## gaseous Co(CO)(NO)(PH3)⁺, doublet, cation of: carbonyl(nitrosyl)(phosphine)cobalt
ωB97X-D3(BJ) results
R_Co–C: 1.940 angstrom
R_Co–N: 1.776 angstrom
R_Co–P: 2.334 angstrom
angle subtended at Co by C and N: 125 degrees
angle subtended at Co by C and P: 103 degrees
angle subtended at Co by N and P: 132 degrees

## gas-phase protolysis CoCp(CO)2 + HCl → CoCl(CO)2 + CpH
ωB97X-D3(BJ) results
length of the first reactant's cobalt–carbon bond undergoing reaction: 2.06 angstrom
Mayer bond order of the reacting Co-C bond in the first reactant: 2.08
Hirshfeld charge of Co in the first reactant: 0.00 e
second reactant's reacting H–Cl bond length: 1.28 angstrom
MBO of the reacting H–Cl bond in reactant 2: 0.99

## gas-phase protolysis CoCp2 + N2H4 → Co(NH2NH)Cp + CpH
ωB97X-D3(BJ) results
length of the first reactant's cobalt–carbon bond undergoing reaction: 2.08 angstrom
Mayer bond order of the reacting Co-C bond in the first reactant: 2.18
Hirshfeld charge of Co in the first reactant: 0.12 e
second reactant's reacting H–N bond length: 1.02 angstrom
MBO of the reacting H–N bond in reactant 2: 0.99

## gaseous Co(CO)(NO)(PF3)⁻, doublet, anion of: carbonyl(nitrosyl)(trifluorophosphine)cobalt
ωB97X-D3(BJ) results
R_Co–C: 1.757 angstrom
R_Co–N: 1.706 angstrom
R_Co–P: 2.020 angstrom
angle subtended at Co by C and N: 133 degrees
angle subtended at Co by C and P: 100 degrees
angle subtended at Co by N and P: 128 degrees

## transition state of the gas-phase protolysis CoCp2 + N2H4 → Co(NH2NH)Cp + CpH, doublet path
ωB97X-D3(BJ) results
Co-C distance (breaking bond): 2.18 angstrom
Mayer bond order for the Co-C bond being cleaved: 0.86
H-N distance (breaking bond): 1.60 angstrom
Mayer bond order for the H-N bond being cleaved: 0.19
interatomic distance R(Co-N) of the incipient bond: 1.89 angstrom
MBO(Co···N) for the bond being formed: 0.86

## gaseous Co(CO)2(NO)(OH2), name: aquadicarbonyl(nitrosyl)cobalt
ωB97X-D3(BJ) results
distance between the central Co atom and a coordinating C atom: 1.841 angstrom
R_Co–N: 1.720 angstrom
distance between the central Co atom and a coordinating O atom: 2.208 angstrom
C–Co–C angle: 103 degrees
C-Co-N bond angle (min.): 120 degrees
largest C–Co–N bond angle: 121 degrees

## activated complex in the gas-phase protolytic reaction between Co(CH2CHCH2)(CO)3 and HCl that yields CoCl(CO)3 and CH3CHCH2, triplet path
ωB97X-D3(BJ) results
Co-C distance (breaking bond): 2.09 angstrom
Mayer bond order for the Co-C bond being cleaved: 0.74
H-Cl distance (breaking bond): 1.42 angstrom
Mayer bond order for the H-Cl bond being cleaved: 0.66
interatomic distance R(Co-Cl) of the incipient bond: 2.98 angstrom
MBO(Co···Cl) for the bond being formed: 0.20

## gaseous CoCp2⁻, triplet, anion of: bis(cyclopentadienyl)cobalt
ωB97X-D3(BJ) results
distance between the central Co atom and a coordinating C atom: 2.265 angstrom
∠(Cp_cent–Co–Cp_cent): 180 degrees